Compound; System; Functional; Remark; lg(k_fwd/s⁻¹) at 200 °C; lg(k_fwd/s⁻¹) at 300 °C; lg(k_fwd/s⁻¹) at 400 °C
the reaction Rh(hfac)(CO)2* → Rh(CF3C(O)CC(CF3)O)(CO)2* + H* on Rh(111) precovered with 10.2 Si per nm²; 1.57 nm² cell, hfac: hexafluoroacetylacetonate; harmonic transition-state theory on r²SCAN+rVV10//rev-vdW-DF2; "the same calculation in rev-vdW-DF2 missed its lab check on clean surfaces' barriers; the surface itself rearranges; the barrier may be too high, as the path starts above the reactants' lowest state; the slab's lower magnetic state isn't used; may be too fast, as any rise to the separated fragments isn't counted"; 6.6; 7.7; 8.5